Crystal & Symmetry & Method & Volume [Å³ per atom] \\
\hline
orthorhombic ScRh$_3$Zn$_4$ & Cmcm, orthorhombic & r²SCAN & 14.2 \\
Li4CuZnO4 & Pmm2 & r²SCAN & 9.5 \\
tetragonal Ta$_6$IrSi$_2$ & I4/mcm, tetragonal & PBE & 16.8 \\
tetragonal Mn$_2$B$_6$O$_{11}$ & P4bm, tetragonal & r²SCAN+U & 8.2 \\
triclinic BaGa$_2$GeS$_6$ (BGGS) & P1, triclinic & r²SCAN+rVV10 & 23.1 \\
monoclinic V$_5$C$_3$H$_2$ & C2/m, monoclinic & r²SCAN & 8.6 \\
tetragonal CuNiCl$_4$ & I$\bar{4}$, tetragonal & r²SCAN & 24.6 \\
monoclinic NiMnSnS$_4$ & P2/m, monoclinic & r²SCAN & 18.7 \\